compound  space group  system  method  remark  result
strontium hafnate  P4/mbm, no. 127  -3% equibiaxial strain in (110)  PET-OMAD-S (machine-learned potential)  -  lowest optical phonon frequency at Γ (imaginary shown as negative) -70.82 cm⁻¹
H6Na2Pt  Fm-3m, no. 225  +3% equibiaxial strain in (001)  GGA-PBEsol  without LO-TO splitting  maximum zone-center phonon frequency (no LO-TO splitting) 2111 cm⁻¹
Br2K5N  P4/mmm, no. 123  -  SevenNet-0 (machine-learned potential)  -  elastic stiffness coefficient c44 1.62 GPa
PZT 50/50  P4/mmm, no. 123  -  GGA-PBE  doubtful  average electron effective mass 0.28 m0
Cl6CsRbSr2  Amm2, no. 38  +1% equibiaxial strain in (001)  r2SCAN meta-GGA  -  calculated lowest direct band-gap energy E_dir 5.967 eV
HfN3NbZr  I4mm, no. 107  -  GGA-PBE  -  electronic DOS in a window of about ±0.2 eV centered on the Fermi energy 0.351 states/eV per atom
CaO6SrTi2  I-42m, no. 121  external pressure of 2 GPa  DFT-LDA  -  cell volume per atom 11.0 Å^3/atom
AsIn3NP  P3m1, no. 156  -  RPBE  -  electronic DOS in a window of about ±0.2 eV centered on the Fermi energy 0.116 states/eV per atom